InPSTe2 in Imm2, No. 44 (at 0.5 GPa) was studied in r²SCAN, where its lattice parameter a equals 3.987 angstrom, its unit-cell parameter b equals 5.708 angstrom, its unit cell dimension c equals 23.91 angstrom, its density equals 5.287 g/cm3, its mean nearest-neighbour distance equals 2.697 angstrom and its d_min(S–first shell) equals 2.611 angstrom.